La2Ni4InSn3 in P-4m2 by r2SCAN => 5d orbital population per La atom (occupied states) 2.2, mean energy of the filled lanthanum 5d states measured from the Fermi level -2.31 eV, 4f orbital population per La atom (occupied states) 0.2, mean energy of the filled lanthanum 4f states measured from the Fermi level -1.56 eV, 3d orbital population per Ni atom (occupied states) 8.9, mean energy of the filled nickel 3d states measured from the Fermi level -1.64 eV